Simulation summary

oxygen adsorbed on Mo(110) after dosing 1000 L O₂ at 300 K by the mean of r2SCAN and BEEF-vdW -> incremental adsorption energy per atom for the last O atoms -3.22 eV, average adsorption energy per O atom -3.78 eV
O adsorbed on monolayer Pt on Ru(0001) after exposure to 10 L of O₂ at 450 K by BEEF-vdW (VASP) -> incremental adsorption energy per atom for the last O atoms -0.305 eV, average adsorption energy per O atom -0.247 eV
oxygen on Zr(0001), after 1 L of O2 at 450 K by BEEF-vdW (VASP) -> incremental adsorption energy per atom for the last O atoms -5.77 eV, average adsorption energy per O atom -5.76 eV
oxygen adsorbed on W(110) after dosing 30 L O₂ at 600 K by the mean of r2SCAN and BEEF-vdW -> incremental adsorption energy per atom for the last O atoms -3.76 eV, average adsorption energy per O atom -4.01 eV
O on the Ru(0001) surface under +2% strain following a 3 L O₂ exposure at 350 K by the mean of r2SCAN and BEEF-vdW -> incremental adsorption energy per atom for the last O atoms -2.31 eV, average adsorption energy per O atom -2.90 eV
oxygen adsorbed on Rh(111) after dosing 100 L O₂ at 300 K by the mean of r2SCAN and BEEF-vdW -> incremental adsorption energy per atom for the last O atoms -1.39 eV, average adsorption energy per O atom -1.72 eV